Calculated properties

1. rhombohedral Al1 La2 Ni1 O6 (space group R-3), AFM stacking of FM (10-11) layers: r²SCAN maximum site-projected spin moment 0.890 Bohr magnetons, relative energy E_rel (FM-initialized state taken as zero) -101.6 meV per Ni atom
2. trigonal Se2 Sn1 Te2 Zr1 (space group P-3m1), ε_biax = -3% in the (0001) plane: rev-vdW-DF2 electronic density of states near the Fermi level (within about 0.2 eV) 0.563 states/eV per atom, E(ε) − E(0) 15.42 meV atom⁻¹, mean biaxial stress (tension positive) -1.930 GPa
3. orthorhombic Co1 Ge1 Ti1 (space group Pnma): AM05 (remark: doubtful: it includes the strain energy of another functional's geometry) formation energy -0.69 eV/atom
4. monoclinic ordered Ta0.25Nb0.75C (space group P21/m), under 3 GPa: r2SCAN+rVV10 electronic density of states near the Fermi level (within about 0.4 eV) 0.340 states/eV per atom
5. cubic Ir4 Mg1 Sc1 (space group F-43m): HSE12s+SOC electronic density of states near the Fermi level (within about 0.2 eV) 0.706 states/eV per atom
6. orthorhombic Ni1 Si2 Ti1 (space group Pmn21): HISS+SOC calculated E_gap 0.00 eV
7. Y2Co4SiGe (space group Amm2), spins ferromagnetic: PBEsol electronic density of states near the Fermi level (within about 0.4 eV) 0.739 states/eV per atom, spin polarisation in the vicinity of the Fermi level -8.73 %, maximum site-projected spin moment 0.286 Bohr magnetons
8. tetragonal Co1 Fe4 In5 (space group P4/mmm): PBEsol (remark: doubtful) electronic density of states near the Fermi level (within about 0.2 eV) 1.146 states/eV per atom, spin polarisation in the vicinity of the Fermi level -60.18 %, maximum site-projected spin moment 2.104 Bohr magnetons, MAE (positive for easy axis) -0.032 meV atom⁻¹, MAE density (easy axis if positive) -0.337 MJ/m³, orbital part of the moment on the most strongly magnetic element 0.103 Bohr magnetons
9. SbGa3P2As2 (space group R3m): LAK electronic density of states near the Fermi level (within about 0.2 eV) 0.294 states/eV per atom
10. monoclinic H3 Nb2 Se6 Ta1 (space group Cm), ordering with Cm symmetry, 33% of pairs unlike: rVV10 calculated E_gap 1.32 eV
11. rhombohedral Cd1 Pb4 S2 Se3 (space group R3m): HSE06 calculated E_gap 0.90 eV
12. hexagonal ordered Hf0.5Zr0.5N (space group P-6m2), P3m1 before relaxation: r²SCAN (remark: doubtful) Fermi-surface average of vF 4.725 10⁵ m/s